zinc-blende InP (space group F-43m), Pt on In's site, net spin 3 μB at charge 0 and 2 μB at charge -1; DD-r²SCAN + one-dimensional multiphonon theory with HSE06 coupling (remark: the spin is unsure; from an extrapolated curve; other routes probably dominate; such values missed their lab check badly, and real capture can be far faster); direct multiphonon capture cross-section at 300 K (hole capture at charge -1): 2e-20 cm²
gallium arsenide (GaAs), Au_Ga center, charge +1, spin 3/2, about C3v symmetry, nucleus: As with 3 Ga at 2.45 to 2.46 Å and 1 Au at 2.52 Å, 2.52 Å from the atom with the most spin, mean of 3 alike; r²SCAN on HSE06 geometries (remark: the ground state is unsure); net spin on the atom (in its Voronoi cell): 0.253 electrons
In-Ga-O in the amorphous phase (In:Ga at. ratio 1:2), O atom (bonded to 2 In and 2 Ga; 3.29 Å from the defect) at an O vacancy holding one H (charge -1; as H on metal; the missing O was bonded to 2 In and 1 Ga; nearest metals In at 1.6 Å, Ga at 1.8 Å, In at 2.5 Å, Ga at 3.1 Å and Ga at 3.3 Å); DFT-r2SCAN (remark: such values missed their lab check; a learned potential made the glass; metals trap two of the electrons, and in HSE06 such forms are almost never as stable as charge +1); quadrupole coupling C_Q of ¹⁷O: 1.48 MHz; field-gradient asymmetry η: 0.64
SiH(NMe2)3 adsorbed on hydroxylated β-Ga2O3(010), with 5.8 terminal OH and 5.8 bridging OH per nm², molecularly adsorbed at 0.73 per nm²; r²SCAN+rVV10; deformation energy of the surface: 0.05 eV; deformation energy of the adsorbate: 0.06 eV; interaction energy of the deformed adsorbate and surface: -1.10 eV; nonlocal dispersion term of the adsorption energy: -0.52 eV
cubic diamond (C), Os_C center, q = -1, S = 1/2, approximately C_3v symmetry; r²SCAN on HSE06 geometries; net spin on all the C atoms: 0.77 electrons; net spin on all the Os atoms: 0.23 electrons
F in place of one Ru atom 4.4 Å below the Ru(10-11) surface; r²SCAN+rVV10 on rescaled rev-vdW-DF2 geometries (remark: the same calculation in rev-vdW-DF2 missed its lab check on pure metals); substitution energy (F taken from gaseous HF minus ½ H2, Ru returned to solid Ru): 4.41 eV
Ge(111) capped by a monolayer of H, one on each topmost Ge, etch step (*Ge)Si(OH)3 + H(g) → *Ge• + SiH(OH)3(g) (H• breaking the last Si-Ge back bond, from the Si side), 1.25 nm² supercell; HSE06-D3(BJ)//r²SCAN+rVV10 (remark: this method missed its lab check on barriers; no saddle was found; semilocal DFT tends to lower or remove radicals' barriers); overall barrier (largest rise from any state to a later one, desorption included): 0.34 eV
gas-phase dissociative electron attachment e⁻ + Cu(dmae)2 → Cu(dmae) + dmae⁻, dmae: 2-dimethylaminoethoxo; ωB97M-V//ωB97X-D3(BJ) (remark: not checked against measurements); thermochemical threshold energy at 0 K: 1.91 eV
adsorbed TiBr4 on the aluminum-terminated (110) surface of Al3Ti already bearing 3.6 CH3CH(CH2)CH3 per square nanometer, supercell area of 1.4 nm²; r²SCAN+rVV10//rev-vdW-DF2 (remark: the same calculation in rev-vdW-DF2 missed its lab check on clean surfaces; the program warned about an electronic state; an adsorbed state may be short-lived); adsorption energy (negative if bound): -0.68 eV
a-InGaZnO4 model prepared by cooling at 270 K/ps, O vacancy holding one H (charge 0; as H on metal; the missing O was bonded to 1 In and 3 Zn; nearest metals Zn at 1.9 Å, Zn at 2.1 Å, Zn at 2.3 Å, In at 2.5 Å and Ga at 3.7 Å); DFT-HSE06 (remark: not checked against measurements; a learned potential made the glass; the structure isn't a minimum in HSE06); energy relative to the mean of the two neighbouring charge states (positive if this form is never stable): 0.74 eV
vapor-phase ligand metathesis of ZrF4 with BCl3 giving ZrClF3 and BCl2F; ωB97X-D3(BJ); reaction entropy at 298 K and 1 bar: 20.5 J/(mol K); zero-point contribution to the reaction enthalpy: 2.0 kJ/mol
hydroxylated wurtzite ZnO(10-10), with 3.0 terminal OH, 3.0 bridging OH and 3.0 H2O per nm², etch step *Zn + *OH + HBr(g) → *Zn-Br + H2O(g) (HBr turning OH into H2O), cell area 1.34 nm²; rev-vdW-DF2//r²SCAN+rVV10 (remark: not checked against measurements; no saddle was found); overall barrier (largest rise from any state to a later one, desorption included): 0.44 eV
amorphous indium gallium zinc oxide with an atomic ratio of In:Ga:Zn = 2:1:3, O atom (bonded to 4 Zn; 3.78 Å from the defect) at an O vacancy holding two H (charge +2; as one H on metal and a hydroxyl; the missing O was bonded to 2 In and 2 Zn; nearest metals In at 2.1 Å, In at 2.2 Å, Zn at 2.6 Å, Zn at 3.1 Å and Zn at 3.2 Å); HSE06 on r²SCAN geometries (remark: such values missed their lab check; a learned potential made the glass; the sign means little, as η is near 1); quadrupole coupling C_Q of ¹⁷O: -1.34 MHz
alpha-Al2O3 (space group R-3c), Ca on Al's site next to N on O's site, charge -1, spin 1/2, about C1 symmetry, nucleus: O with 3 Al at 1.81 to 1.93 Å and 1 Ca at 2.29 Å, 2.72 Å from the atom with the most spin; DFT-HSE06; isotropic ¹⁷O hyperfine coupling a: -4.03 MHz; axial ¹⁷O hyperfine coupling b (A∥ = a + 2b): -2.13 MHz; quadrupole coupling eQVzz/h of ¹⁷O: 3.31 MHz; field-gradient asymmetry η: 0.62; net spin on the atom (in its Voronoi cell): 0.011 electrons; net s spin on the atom (in its PAW sphere): 0.001 electrons
Ga vacancy near the interface of Si3N4 on the polar faces of Al0.25Ga0.75N, 5.8 Å into the Al0.25Ga0.75N from interface 1, the metal face, (0001), of Al0.25Ga0.75N against Si3N4, at a site bonded to 4 N, Fermi level at the VBM of Al0.25Ga0.75N, against α-Ga; DFT-HSE06 (remark: one site in one model; the defect moves or rebonds away from this site; a hybrid's energy for a metal is a doubtful reference; not checked against measurements); formation energy (charge +4): 4.63 eV; formation energy (charge +3): 4.65 eV; formation energy (charge +2): 5.77 eV; formation energy (charge +1): 6.77 eV
CoF2/CoSi2(110) with mixed Co/Si termination; rev-vdW-DF2 (remark: this method missed its lab check; some starts fell apart, so it may be short-lived); adsorption energy (negative if bound): -2.69 eV; formation energy (against Co(s), HF(g) and H2(g)): -0.22 eV